Crystal; Space group; System; Theory; Remark; Highest optical phonon frequency at Γ [cm-1]
hexagonal Ni3Ge; P6_3/mmc, #194; +2.4% [1-100] uniaxial strain; hybrid DFT (HSE06); without LO-TO splitting; 298
monoclinic Ca2Pb3O8; C2/m, #12; under an applied pressure of 15 GPa; DFT (r2SCAN); without LO-TO splitting; 629
monoclinic C2Cl4S2; P2_1/c, #14; under an applied pressure of 1.5 GPa; HSE06+D3(BJ); without LO-TO splitting; 892
tetragonal Zr2PbAsTe2; P-4m2, #115; -; HSE06+D3(BJ); without LO-TO splitting; 228